CCSD(T)//ωB97X-D3(BJ) predicts that gaseous Nb(O)H3 (name: trihydridooxoniobium) (remark: not checked against measurements) has a vertical ionization energy of 11.53 eV, an adiabatic ionization energy (the cation is rearranged) of 8.32 eV, a vertical electron affinity of 1.08 eV, an adiabatic electron affinity of 1.54 eV and an anion vertical detachment energy of 1.80 eV. RPBE//rev-vdW-DF2 gives CH₃CHCH₂ on Si-terminated tetragonal MoSi₂(112) (remark: the same calculation in rev-vdW-DF2 missed its lab check) an adsorption energy (negative if bound) of -0.51 eV and a formation energy (against CH4(g) and H2(g)) of 2.53 eV. r²SCAN gives a Zn atom (bonded to 4 O at 1.89 to 2.03 Å) in amorphous In-Ga-Zn-O (In:Ga:Zn = 4:2:3) (defect-free, melt-quenched sample 6) (remark: such values missed their lab check; a learned potential made the glass) a quadrupole coupling C_Q of ⁶⁷Zn of 24.7 MHz and a field-gradient asymmetry η of 0.20. r²SCAN predicts that a self-supporting film (orientation (0001), thickness 1.08 nm) of Os [P6₃/mmc] (5-layer slab at 300 K, current in the [112̄0] direction) (remark: not checked against measurements) has a ballistic conductance per width (Fermi level shifted by -0.2 eV) of 19.5 G₀/nm, a ballistic conductance per width (Fermi level shifted by -0.1 eV) of 20.5 G₀/nm, a ballistic conductance per width (Fermi level shifted by +0.1 eV) of 22.1 G₀/nm and a ballistic conductance per width (Fermi level shifted by +0.2 eV) of 22.2 G₀/nm. LAK on r²SCAN geometries predicts that an O atom (bonded to 2 In and 2 Zn; 3.18 Å from the defect) at interstitial H (charge +1; as a hydroxyl; nearest metals In at 2.6 Å, Zn at 2.7 Å, In at 2.8 Å, Ga at 3.0 Å and In at 3.1 Å) in InGaZnO₄ (amorphous, low density, 5.53 g/cm³) (remark: such values missed their lab check; a learned potential made the glass) has a quadrupole coupling C_Q of ¹⁷O of 1.33 MHz. GGA-PBEsol predicts that an ordered alloy with Ga substituting for 1 of 16 C atoms in C [Fd3̄m] (modeled as electrically neutral C₁₅Ga in a F4̄3m cell) has a mean lattice constant a (of the host's cell) of 3.702 Å. ωB97M-V/SMD//B3LYP-D4 gives the wet-etch step in which aqueous F⁻ breaks the Si-Ge bond of the SiGe cluster model SiF₃-GeH₃ (3 additional explicit H₂O, etchant at 1 mol L⁻¹, associative reaction path) (remark: this method missed its lab check; the change with temperature is unreliable; ωB97M-V's barriers for Ge and SiGe are far above those from measured etch rates) a Gibbs energy barrier at 80 °C (largest rise from the reactants or any minimum reached first) of 53.7 kJ/mol and a log10 of the Eyring rate per bond in s⁻¹ (80 °C, 1 mol/L of etchant) of 4.9. LAK on r²SCAN geometries predicts that an O atom (bonded to 1 In, 2 Ga and 1 Zn; 2.84 Å from the defect) at interstitial H (charge -1; as H on metal; nearest metals Zn at 1.8 Å, In at 1.9 Å, Zn at 2.8 Å, Ga at 3.0 Å and Zn at 3.2 Å) in amorphous In-Ga-Zn oxide (In:Ga:Zn = 1:2:1) (remark: such values missed their lab check; a learned potential made the glass; usually not the lowest form at this charge; includes a lasting rearrangement of the glass; the sign means little, as η is near 1) has a quadrupole coupling C_Q of ¹⁷O of -2.15 MHz.